α′-NaV2O5; PBEsol; highest spin magnetic moment among all atomic sites: 0.347 μB
vanadium manganese oxide (V4MnO10) (C2/m); r2SCAN; highest spin magnetic moment among all atomic sites: 4.500 μB